Calculated properties

We ran HSE06 on the (010) face of Zn₂MgSe₂Te (Cm, monoclinic) (t_film = 6.2 Å) and found that its average nearest-neighbor distance ⟨dNN⟩ is 2.470 Å, its film thickness (nucleus to nucleus) is 4.677 Å and its minimum interatomic distance is 2.389 Å.

We ran HSE06+D3(BJ) on PtSn₃S₆Se₂ (P3m1, trigonal) and found that its calculated width of the largest electronic gap close to EF is 0.908 eV and its calculated energy gap between occupied and unoccupied states is 0.908 eV.

We ran r2SCAN on Mg2HfZr3In2 (Fmmm) and found that its average bond length from Hf to its 12 closest atoms is 3.130 Å.

We ran HSE06 on the Li(Au) defect in SnAu₄Sr (F-43m, cubic) (1-in-16 replacement) and found that its calculated energy gap between occupied and unoccupied states is 0.000 eV.

We ran PBEsol on the (010) surface of Ga2Al2PSb3 (Cm) (8.4 Å film) and found that its E_surf is 0.59 J/m2.

We ran SCAN0 on the V(Sb) (q = 0) defect in In₃As₂Sb (P6₃mc, hexagonal) (36 atoms/cell) (remark: doubtful) and found that its calculated energy gap between occupied and unoccupied states is 0.000 eV, its net spin magnetisation per cell is 0.500 μ_B and its largest local spin magnetic moment μ_spin is 0.031 μ_B.

When the V(Cu) (q = 0) defect in CuRh₂Nb (P4/mmm, tetragonal) (32-atom supercell, referenced to the pure elements) is calculated with PBEsol, the defect formation energy is 1.85 eV.

When Mg2RuSn (P63/mmc) is calculated with MS-B86bl (remark: doubtful: it includes the strain energy of another functional's geometry), the enthalpy of formation is -0.18 eV/atom.